AsNbO10Ta2 (space group Amm2, orthorhombic) by DFT (PBEsol) (remark: doubtful: it includes the strain energy of another functional's geometry) => E_form -2.3 eV atom⁻¹
PdSeTe (space group P2_13, cubic) by DFT (PBEsol) => E_form -0.3 eV atom⁻¹